At the transition-state theory on rev-vdW-DF2//r²SCAN+rVV10 level, the reaction [C8H18O3P]* + Ru(tmm)(CO)3 → [C8H18O3P]Ru(tmm)(CO)2* + CO (Ru(tmm)(CO)3 = tricarbonyl(trimethylenemethane)ruthenium) at a full inhibitor layer of octylphosphonic acid (bound by OctPO3H2 + OH* → PC8H18O3* + H2O; 0.7 per nm²) on amorphous SiO₂ with a methylated surface, used as a model of SiOCH, having 2.8 Si-CH₃ and 1.4 OH per square nanometer (1.45 nm² cell, gas at 10 Pa) (remark: not checked against measurements; one patch of a glass that a learned potential made; the separated products may be too high; the slab may have a lower form; with estimated vibrations) shows an Arrhenius activation energy for product desorption into the gas phase at 250 °C of 0.17 eV and a log10(k_des/s⁻¹) of the gaseous product at 250 °C of 12.3.